{"compound": "ZrPd4Zn5", "space_group": "P4/mmm", "system": "(110) surface, 8.7 Å film", "method": "HSE12s", "density of states N(E) averaged over approximately E_F ± 0.2 eV [states/eV per atom]": 0.435}